Calculated properties

Calculations on NbN [Fm-3m] (in shear on (001) along [100], other stresses relaxed) with RPBE (remark: the same calculation in r2SCAN missed its lab check; in r2SCAN the structure is unstable, or nearly so, even before it's strained; earlier instabilities weren't tested) yield an ideal shear strength (first peak of the true stress) of 7.00 GPa.
Calculations on Ni on Si's site in Si2N2O [Cmc21] (charge +1, spin 5/2, about C1 symmetry, nucleus: Si with 1 O at 1.61 Å and 3 N at 1.71 to 1.76 Å, 3.12 Å from the atom with the most spin) with r²SCAN on HSE06 geometries yield a net spin on the atom (in its Voronoi cell) of 0.004 electrons.
With transition-state theory with Eckart tunneling on ωB97M-V//ωB97X-D3(BJ), we obtain for the gas-phase proton-transfer reaction Ta(CH3O)Cl4 + CH3OH → Ta(CH3O)2Cl3 + HCl (remark: this method missed its lab check on rates; overstated, as the saddle lies below the reactants) a log10 of the rate constant in cm³ molecule⁻¹ s⁻¹ (100 °C, high-pressure limit) of -13.2, a log10 of the rate constant in cm³ molecule⁻¹ s⁻¹ (200 °C, high-pressure limit) of -13.5, a log10 of the rate constant in cm³ molecule⁻¹ s⁻¹ (300 °C, high-pressure limit) of -13.7 and a log10 of the rate constant in cm³ molecule⁻¹ s⁻¹ (400 °C, high-pressure limit) of -13.7.
With r2SCAN meta-GGA, we obtain for a Ge–Zn defect pair (Ge_Ga–Zn_Ga) in α-GaN (charge 0) (remark: such values missed their lab check) an initial-state N 1s binding-energy shift from the perfect crystal (one atom 1.1 Å from the defect's centre) of 0.12 eV, an initial-state N 1s binding-energy shift from the perfect crystal (mean over 2 atoms 2.5 Å from the defect's centre) of 0.58 eV, an initial-state N 1s binding-energy shift from the perfect crystal (mean over 2 atoms 2.6 Å from the defect's centre) of -0.50 eV, an initial-state N 1s binding-energy shift from the perfect crystal (one atom 3.3 Å from the defect's centre) of 0.57 eV and an initial-state N 1s binding-energy shift from the perfect crystal (one atom 3.4 Å from the defect's centre) of -0.53 eV.
With LAK with a full core hole on r²SCAN geometries, we obtain for an O atom (neighbours Ga at 1.90 Å (which has 4 O), Ga at 1.94 Å (4 O), Ga at 1.98 Å (5 O); 1.47 Å from the defect) at an O vacancy (charge +2; the missing O was bonded to 4 Ga; nearest metals Ga at 2.1 Å, Ga at 2.1 Å, Ga at 2.3 Å, Ga at 2.4 Å and Ga at 3.1 Å) in Ga2O3 (amorphous) (1 eV broadening, energy scale calibrated to ZnO's measured peak) (remark: such values missed their lab check; a learned potential made the glass) an onset of the O K-edge absorption (where the cross-section reaches 0.25 Mb) of 532.59 eV, a centroid of the O K-edge absorption (over 528 to 548 eV) of 538.75 eV, a peak energy of the O K-edge absorption (1st of 3 peaks) of 534.0 eV, a peak energy of the O K-edge absorption (2nd of 3 peaks) of 539.7 eV and a peak energy of the O K-edge absorption (3rd of 3 peaks) of 543.1 eV.
Calculations on a bilayer of GaSe-type Ga2SSe (S-Ga-Ga-Se from the bottom) on PtSe2 in AbC AbbA stacking (sites lettered from the bottom, anions in capitals, strained to a common lattice) with HSE06 on r²SCAN+rVV10 geometries (remark: not checked against measurements) yield a computed band gap of 1.9 eV.
Calculations on the etch step *Al + *OH + HF(g) + NH3(g) → *Al-F + H2O(g) + NH3(g) (HF turning OH into H2O, with NH3 as the proton's relay) on AlN(10-10), with one OH on each top Al and one H on each top N (0.93 nm² cell) with RPBE//r²SCAN+rVV10 (remark: not checked against measurements; a higher saddle may lie on the way; the saddle covers only a later part of the step; the surface is metastable, as it has a lower form) yield an activation barrier (from the start of the path) of 0.62 eV, a transition-state energy (relative to the separated reactants) of -0.03 eV and an overall barrier (largest rise from any state to a later one, desorption included) of 0.62 eV.
Calculations on the vacancy left by removing a top Cr atom (originally bonded to 5 F) and 3 F on CrF3(01-12) at its fivefold site (1.27 nm² cell) with r²SCAN+rVV10 (remark: not checked against measurements; includes a rearrangement of the surface) yield a change in energy once the other metal atoms can change sites of -1.49 eV.
With harmonic transition-state theory on RPBE//rev-vdW-DF2, we obtain for I loss from adsorbed ScI3 to give ScI2* and I* on the Al/Sc termination of Al3Sc(111) after preadsorption of 5.2 C2H5/nm² (1.16 nm² cell) (remark: the layer rearranges into a higher form than its reference, and a lower one may exist; getting through the layer probably has a higher barrier; only an estimate, as no saddle converged; may be too fast, as any rise to the separated fragments isn't counted) a log10 of the forward rate constant in s⁻¹ (200 °C) of -12.2, a log10 of the forward rate constant in s⁻¹ (300 °C) of -7.9, a log10 of the forward rate constant in s⁻¹ (400 °C) of -4.9 and a log10 of the reaction probability per collision from the gas (300 °C, if the layer doesn't block it) of -24.3.
Calculations on the reaction Ru(PhEt)(chd)* → Ru(cyclo[CH2CHCHCHCHCH])(PhEt)* + H* on Ru(10-15) precovered with 5.9 NH per nm² (1.69 nm² cell, PhEt: ethylbenzene, chd: 1,3-cyclohexadiene) with harmonic transition-state theory on rev-vdW-DF2 (remark: this method missed its lab check on clean surfaces' barriers; the barrier may be far too high, as the path may not begin at the reactant's lowest pose; the layer rearranges into a higher form than its reference, and a lower one may exist; the search may have missed a lower arrangement of the layer; the barrier may be too low, as DFT didn't follow the whole path; may be too fast, as any rise to the separated fragments isn't counted) yield a log10 of the reaction probability per collision from the gas (300 °C, if the layer doesn't block it) of 0.0.
With DD-r²SCAN, we obtain for Co on Ge's site in rutile GeO2 [P42/mnm] (net spin 2 μB at charge -1 and 3 μB at charge -2, in a metastable form at charge -1) (remark: a lower electronic state was found; such values missed their lab check) a vertical emission energy if radiative (electron capture at charge -1) of 0.81 eV, a vertical photoionization energy (electron release from charge -2) of 3.09 eV, a vertical emission energy if radiative (hole capture at charge -2) of 1.91 eV and a vertical photoionization energy (hole release from charge -1) of 4.19 eV.
Calculations on the band of the Ru-O stretch of OH bonded to Hf and Ru (mixed with the bend of OH bonded to Hf and Ru; one mode per cell) at the reacting site after the step O-H* + Ru(EtCp)(dmpd) → O-Ru(EtCp)* + Hdmpd (dmpd = 2,4-dimethylpentadienyl) on hydroxylated monoclinic HfO2(-111) with terminal and bridging OH densities of 2.3 and 2.3 nm⁻² respectively (1.3 nm² cell) with DFT (PBEsol) (remark: not checked against measurements; the product may have lower forms; less sure, as it couples to atoms that were held) yield an infrared intensity (per cell, field normal to the surface) of 5.0 km/mol.
With PBEsol on rescaled r²SCAN geometries, we obtain for Ar bound to the Si vacancy in CoSi2 [Fm-3m] (remark: not checked against measurements) a log10 of the vacancies per host atom needed to trap half of the Ar (100 °C) of -31.9, a log10 of the vacancies per host atom needed to trap half of the Ar (400 °C) of -17.6 and a log10 of the vacancies per host atom needed to trap half of the Ar (800 °C) of -10.9.
With ωB97M(2) with measured sublimation enthalpies, we obtain for the reaction Mo(N(CH3)2)4(g) + 2 CH3CH2I(g) → Mo(s) + HN(CH3)2(g) + 2 CH2CHI(g) + 2 C2H6(g) + 2 CH2NH(g) + NH3(g) (remark: the same calculation in ωB97M-V missed its lab check) a reaction enthalpy at 298 K of 1.31 eV.
With r2SCAN meta-GGA, we obtain for ZnO (space group P63mc) doped with 2.6×10²¹ cm⁻³ Hf (6.25% of the Zn sublattice) (periodic array of neutral dopants, at the undoped r2SCAN lattice, site symmetry 3m, no spin-orbit coupling) (remark: not checked against measurements; another form is close in energy, and other methods may prefer it) a shift on doping of the lowest level into which the valence band edge splits of -0.555 eV, a spectral weight of the lowest level into which the valence band edge splits of 8 %, a shift on doping of the second-lowest level into which the valence band edge splits of 0.002 eV and a spectral weight of the second-lowest level into which the valence band edge splits of 64 %.
With r2SCAN meta-GGA, we obtain for an O atom (bonded to 2 Ga and 1 Zn; to 2 Ga and 2 Zn without the defect; 3.20 Å from the defect) at an O vacancy with one H 3.9 Å away (charge -1; as H on metal; the missing O was bonded to 1 Ga and 3 Zn; the metals nearest to the vacant site are Ga at 1.6 Å, Zn at 1.6 Å, Ga at 2.0 Å, Ga at 3.2 Å and Ga at 3.3 Å) in amorphous indium gallium zinc oxide with an atomic ratio of In:Ga:Zn = 1:3:2 (remark: such values missed their lab check; a learned potential made the glass; it may ionize in a larger cell; metals trap two of the electrons, and in HSE06 such forms are almost never as stable as charge +1) a quadrupole coupling C_Q of ¹⁷O of -3.71 MHz and a field-gradient asymmetry η of 0.68.
Calculations on NiSi(010) (Pnma, b < a and b < c) with 3.5 S atoms per nm² adsorbed on the clean surface (1.13 nm² cell) with r²SCAN+rVV10 (remark: a rebuilt layer, which a real surface needn't reach; the starting surface has a lower form) yield a work function of 4.96 eV and a change in work function from the unmodified surface of 0.17 eV.
Calculations on an N atom (in C12H33N4Zr; bonded to 2 C and Zr; one of 3 alike) of reacted Zr(NEtMe)4 (turned into C12H33N4Zr (with H from the slab, on O)) on amorphous Al2O3 bearing 7.2 OH groups per square nanometer (coverage 0.45 per nm²) with r²SCAN ΔSCF on r²SCAN+rVV10 geometries (remark: not checked against measurements; one small patch, and a learned potential made the glass; the surface is metastable, as it has a lower form; other products may be lower) yield a core-level N 1s binding-energy shift (relative to N bonded to 2 C and Zr in gaseous Zr(NEtMe)4) of 0.22 eV, an initial-state part of the N 1s shift (relative to N bonded to 2 C and Zr in gaseous Zr(NEtMe)4) of 0.83 eV and a final-state (screening) part of the N 1s shift (relative to N bonded to 2 C and Zr in gaseous Zr(NEtMe)4) of -0.61 eV.
Calculations on tetragonal (P42/nmc) HfO2 with Ca on 3.12% of the cation sites, compensating vacancies on 1.56% of the O sites and uncompensated vacancies on 3.12% of the O sites (stress-free, one quasi-random Hf31CaO61 cell) with HSE06 hybrid DFT (remark: not checked against measurements; the tetragonal cell is distorted, and is tetragonal only on average) yield a mean optical permittivity of 4.67.
Calculations on the antipolar Pbca phase of Hf0.5Zr0.5O2 with 3.12% of the cations replaced by Al, another 3.12% by Sc and 1.56% of the O atoms removed for charge compensation (stress-free, one quasi-random Hf15Zr15AlScO63 cell) with r²SCAN+rVV10 yield a mean Bader charge of Al of 2.59 e, a mean Bader charge of Hf of 2.73 e, a mean Bader charge of Zr of 2.68 e, a mean Bader charge of Sc of 2.14 e and a mean Bader charge of O of -1.36 e.
Calculations on an O atom (in C4MoO4; bonded to C, and to 3 Ti of the surface; one of 3 alike) of reacted Mo(CO)6 (split into C4MoO4 (on Ti), C (on Ti), O (on Ti) and CO (on Ti)) on clean Ti(0001) surface (coverage 0.84 per nm²) with r²SCAN ΔSCF on r²SCAN+rVV10 geometries (remark: not checked against measurements; other products may be lower) yield a core-level O 1s binding-energy shift (relative to O bonded to C in gaseous hexacarbonylmolybdenum, after adding the adsorbate-free surface's work function) of -3.13 eV, an initial-state part of the O 1s shift (relative to O bonded to C in gaseous hexacarbonylmolybdenum, after adding the adsorbate-free surface's work function) of -0.30 eV and a final-state (screening) part of the O 1s shift (relative to O bonded to C in gaseous hexacarbonylmolybdenum, after adding the adsorbate-free surface's work function) of -2.83 eV.
With r2SCAN meta-GGA, we obtain for an H interstitial near the Al2SiO5/GaN(0001) interface (1.8 Å into the amorphous Al2SiO5 from interface 1, the Ga face, (0001), of GaN against Al2SiO5, bonded to 1 O at charge +1, bonded to 1 Si at charge -1, Fermi level at the VBM of GaN, against H2 molecules) (remark: one site in one model; includes a wider rearrangement of the stack; not converged with the cell's size; not checked against measurements) a formation energy (charge -1) of 2.54 eV.
Calculations on the etch step F2(g) → F (on a further Ge) + F (on the site's neighbour Ge and a further Si), with the surface's Ge-Si parted (the first reaction of F2 near the Ge-Ge back bond of (*Ge)(*Si)(*SiF)GeF) on Si0.5Ge0.5(100)-(2×1), with one F on each dimer atom (near the site: one Ge that starts bonded to Si at 2.37, Ge at 2.43, Ge at 2.45 and Ge at 2.45 Å, 1.22 nm² cell) with r²SCAN+rVV10 (remark: this method missed its lab check on barriers; another bond may react more easily; no saddle was found; one random arrangement of the alloy; the barrier from the intact adsorbed state is unknown) yield an activation barrier (from the start of the path) of 0.00 eV.
Calculations on Ru diffusion via vacancies in RhAl [Pm-3m] (on Rh's site, paired with a vacancy of Rh) with optB86b-vdW on r²SCAN geometries (remark: not checked against measurements; activation energies built on it missed their lab check) yield a migration barrier (in all three dimensions) of 3.86 eV and a top of the highest hop in which the guest moves (above the lowest guest-vacancy pair) of 3.86 eV.
With LC-ωPBE-D3(BJ)/SMD//B3LYP-D4, we obtain for In–As bond cleavage in In(OH)2(H2O)-AsH2 (a cluster model of InAs) by HF in aqueous solution (6 further explicit waters, etchant at 1 mol/L, a path on which the metal first binds the new group) (remark: this method missed its lab check; the metal has fewer neighbors than in many solids, so may react far more easily than its film; the metal may hold too few waters; ωB97M-V's barriers on metals are below measured ones) a Gibbs energy barrier at 25 °C (largest rise from the reactants or any minimum reached first, even off the path) of 72.8 kJ/mol and a log10 of the Eyring rate per bond in s⁻¹ (25 °C, 1 mol/L of etchant) of 0.0.
With HSE06 ΔSCF, we obtain for an In atom (bonded to 5 O at 2.04 to 2.37 Å; 2.9 Å from the defect's centre; 2.2 Å into the amorphous InGaZnO4 from the interface) at a Ga vacancy with added H (charge 0; 2.8 Å into the amorphous InGaZnO4 from the interface) in a stack of amorphous InGaZnO4 capped with amorphous SiO2 (remark: atoms' shifts narrowly missed their lab check; one small model of the interface; includes a wider rearrangement of the stack) a core-level In 3d binding-energy shift (relative to the mean line inside the amorphous InGaZnO4 without the defect) of 0.52 eV.
Calculations on the recoil ejection of B from the surface of single free-standing layer of hexagonal BN (kick 25° from the outward normal at a random open azimuth to the B atom, which has 3 B-N bonds to the surface and is outermost, 4.06 nm² cell at 0 K) with r2SCAN meta-GGA (remark: not checked against measurements) yield a frozen-atom removal energy (to take neutral B far away with every atom frozen) of 16.90 eV.
With rev-vdW-DF2, we obtain for an ordered monolayer of the sulfonic acid C10H5F17O3S (R-SO3H → RSO3* + ½ H2, R = 1H,1H,2H,2H-perfluorodecyl) on bare RuAl(110) (remark: not checked against measurements; r2SCAN+rVV10's magnetism here may be an artefact; a small difference, which magnifies errors) a reaction energy per added molecule (on going from 2.28 to 2.66 per nm², negative if favourable) of -2.7 eV and a reaction energy per added molecule (on going from 2.66 to 3.19 per nm², negative if favourable) of -2.7 eV.
Calculations on the MoN(0001)/w-Al0.86Sc0.14N(0001)/MoN(0001) junction in short circuit with N termination of both electrodes (8 cation planes thick, ordered alloy with zigzag chains of the rarer cation, NiAs-type MoN strained to fit the film, abrupt single-domain model) with TASK on r²SCAN+rVV10 geometries (remark: the same calculation in HSE06 missed its lab check; an electrode reconstructed; sensitive to spin) yield an electron barrier (interface that the polarization points away from) of 3.26 eV, an electron barrier (interface that the polarization points toward) of 4.08 eV, a hole barrier (interface that the polarization points away from) of 1.31 eV and a hole barrier (interface that the polarization points toward) of 0.48 eV.
With harmonic transition-state theory on RPBE//rev-vdW-DF2, we obtain for MoOBr* → MoBr* + O* on the Si-terminated (10-11) surface of hexagonal MoSi2 a log10 of the forward rate constant in s⁻¹ (200 °C) of 11.6, a log10 of the forward rate constant in s⁻¹ (300 °C) of 11.8, a log10 of the forward rate constant in s⁻¹ (400 °C) of 12.0 and a log10 of the backward rate constant in s⁻¹ (300 °C, per site at unit coverages) of 8.4.
Calculations on a Pt interstitial defect in ordered Mg0.125Zn0.875Se [F-43m] (an ordered alloy) with HSE06 hybrid DFT (remark: a lower state may be missing; spin-orbit coupling matters here, and is left out; less sure for a partly filled d or f shell; the host's gap may be too narrow; this method missed its lab check) yield a transition level above valence band (+1/0) of 0.66 eV and a transition level below conduction band (+1/0) of 1.84 eV.
With rev-vdW-DF2, we obtain for SiHI2 on Si-terminated TaSi2(10-12) with a preadsorbed CH3O density of 7.9 × 10¹⁴ cm⁻² (1.53 nm² cell) (remark: the surface itself rearranges; the layer rearranges into a lower form than its reference; the search may have missed a lower arrangement of the layer; may include a further rebuilding of the surface) a shortest bond from adsorbate Si to surface Ta of 2.73 Å, a longest I-Si bond length within the adsorbate of 2.70 Å and a Si-H bond length within the adsorbate of 1.49 Å.